Within r2SCAN+rVV10, the reaction [CH3O3S]* + Mo(CO)6 → [CH3O3S]Mo(CO)5* + CO at a full inhibitor layer of methanesulfonic acid (bound by MeSO3H + OH* → CH3SO3* + H2O; 3.4 per nm²) on amorphous SiO2 with 4.1 OH per nm² (1.45 nm² cell) (remark: one patch of a glass that a learned potential made; the slab has a lower form) is found to have a reacting Mo-O distance at the transition state of 2.84 Å and a reacting Mo-C distance at the transition state of 2.93 Å.
Within r2SCAN+rVV10, the reaction MoF6 → MoF5* + F* at a full inhibitor layer of ethanol (bound by EtOH + OH* → C2H5O* + H2O; 5.4 per nm²), less one molecule per cell, on a-Al2O3 with a surface OH coverage of 7.2 per nm² (1.11 nm² cell) (remark: one patch of a glass that a learned potential made; the slab has a lower form) is found to have a reacting Mo-O distance at the transition state of 2.22 Å, a reacting F-Al distance at the transition state of 1.71 Å, a reacting Mo-F distance at the transition state of 2.71 Å and a reacting O-Al distance at the transition state of 2.07 Å.
The reaction MoOF4 → MoF4* + O* at a full inhibitor layer of butanethiol (bound by BuSH → C4H9S* + ½ H2; 5.9 per nm²), less one molecule per cell, on clean Mo(110) (1.54 nm² cell) was studied in r2SCAN+rVV10 (remark: the inhibitors move aside, over an unknown barrier), where its reacting Mo-O distance at the transition state (shorter of two) equals 2.09 Å and its reacting Mo-O distance at the transition state (longer of two) equals 2.51 Å.